interstitial O atom in the vicinity of the a-Al<sub>2</sub>O<sub>3</sub>/a-InGa<sub>3</sub>Zn<sub>2</sub>O<sub>8</sub> interface, 5.8 Å into the amorphous InGa3Zn2O8 from interface 1, bonded to 1 O at charge +2, bonded to 1 Ga + 2 In + 1 Zn at charge -2 by HISS (remark: one site in one model; the defect moves or rebonds away from this site; the same calculation in HSE06 missed its lab check) => (+1/0) charge transition level above the a-InGa<sub>3</sub>Zn<sub>2</sub>O<sub>8</sub> VBM 1.53 eV